DFT results

## Ta3WN4 in P-6m2, dilute Cu solute
PBEsol results
solution enthalpy ΔH$_{sol}$ of copper: -0.10 eV
Cu dissolution enthalpy under solute-saturated conditions: -0.10 eV
ΔV$_{rel}$(Cu): -0.9 Å^3
ΔH$_{sol}$(saturation) − ΔH$_{sol}$(elemental reference): 0.00 eV

## triclinic CrIn$_{14}$Ge$_{6}$S$_{28}$ in No. 2
r2SCANh results
remark: the magnetic order is undecided
net spin moment: 0.08 μB per atom

## As2S9 in R32
HSE06 results
calculated band gap: 3.06 eV

## rhombohedral MoCr$_{3}$O$_{6}$ in No. 146, (11$\bar{2}$0) face
r2SCAN+U results
E$_{surf}$: 2.02 J m⁻²

## tetragonal ThNi$_{18}$O$_{20}$ in No. 129
r2SCAN+U results
maximum on-site magnetic moment: 1.66 Bohr magnetons
saturation magnetisation μ_0M_s: 0.00 T
lowest energy among non-FM spin configurations, referenced to FM: -107 meV per magnetic atom

## NiZr4Te8 in P-3m1
r²SCAN results
compression modulus: 42 GPa

## rhombohedral TlAsF$_{6}$ in No. 148
G0W0 with spin-orbit coupling results
calculated band gap: 8.81 eV

## orthorhombic Cu$_{2}$SiSe$_{3}$ in No. 36
r2SCAN+rVV10 results
ΔH$_{f}$: -0.34 eV per atom

## monoclinic Ta$_{2}$Sc$_{7}$CaC$_{6}$Cl$_{6}$ in No. 12
r²SCAN results
compression modulus: 90 GPa

## tetragonal TiZrSr$_{2}$N$_{4}$ in No. 99
r²SCAN results
ΔH$_{f}$: -1.58 eV per atom

## LaIr2O6 in P-31m
r²SCAN results
average volume per atom: 13.6 A^3/atom

## Ga₃La₈N₁₂Tl in P-1
r2SCAN+rVV10 results
average volume per atom: 15.9 A^3/atom